Calculated properties

Within PBEsol, the band of the symmetric C-H stretch of CH3 bonded to Si (2 modes per cell) at the reacting site before the step O-H* + SiMe3(NMe2) → O-SiMe3* + HNMe2 on α-cristobalite SiO₂(101) with a trimethylsiloxy grafting density of 2.4 nm⁻² and 2.4 OH groups per nm² (supercell cross-section 1.6 nm²) (remark: not checked against measurements; one of several forms of this termination; rough, from few k-points) is found to have an IR intensity per cell summed over both in-plane directions of 2.9 km/mol.

The band of the Si-N stretch of NH2 bonded to Si (mixed with the motion of the slab's own bonds; 4 modes per cell) at the reacting site before the step N-H* + HfCl4 → N-HfCl3* + HCl on amorphous Si3N4 with 4.3 NH2 and 4.3 NH per nm² (1.2 nm² cell) was studied in rev-vdW-DF2 (remark: not checked against measurements; one small patch, and a learned potential made the glass), where its out-of-plane IR intensity per cell equals 40 km/mol.